Simulation summary

Compound; Symmetry; Functional; Maximum on-site magnetic moment [μ_B]; Saturation magnetic polarisation J_s [T]; Unsigned degree of spin polarisation at E_F [%]; Energy of the lowest non-ferromagnetic order relative to the ferromagnetic state [meV per magnetic atom]
Ti2FeRu5B2; P4/mbm, tetragonal; r²SCAN; 2.95; 0.00; 0.0; -43